Calculated properties

According to PBEsol ΔSCF on r2SCAN+rVV10 geometries, an Al atom (in CH3Al; bonded to C, and to 3 O of the surface) of reacted AlMe3 (split into CH3Al (on O) and 2 × CH3 (on Al)) on bare α-Al2O3 (0001) substrate (at a coverage of 0.73/nm²) (remark: its lab check passed, but had no case like this; other products may be lower) has an EB(Al 2p3/2) − EB(substrate Al 2p3/2) of 0.27 eV.

According to LAK on r2SCAN geometries, an O atom (bonded to 1 In, 1 Ga and 2 Zn; 3.86 Å from the defect) at interstitial H (charge -1; as H on metal; nearest metals Ga at 1.6 Å, Ga at 2.0 Å, In at 2.6 Å, Zn at 3.5 Å and Zn at 3.5 Å) in a-InGaZnO4 cooled at a rate of 270 × 10¹² K/s (remark: such values missed their lab check; a learned potential made the glass; usually not the lowest form at this charge) has an oxygen-17 quadrupolar coupling C_Q of 2.31 MHz.

At the detailed balance with unit sticking on optB88-vdW//rev-vdW-DF2 level, N2 adspecies on the Si termination of NiSi2(111) (remark: the same calculation in rev-vdW-DF2 missed its lab check on binding energies) shows a log10 k_des(200 °C) in s⁻¹ of 12.1, a log10 k_des(300 °C) in s⁻¹ of 12.1 and a log10 k_des(400 °C) in s⁻¹ of 12.2.

According to B2GP-PLYP-D3(BJ)//ωB97X-D3(BJ), gaseous RuMe⁺ (quintet, cation of: methylruthenium) (remark: the singlet is spin-contaminated, so the true gap may differ much; a ground state's spin is unsure) has a spin-splitting energy E_singlet − E_quintet (no ZPE) of 0.77 eV.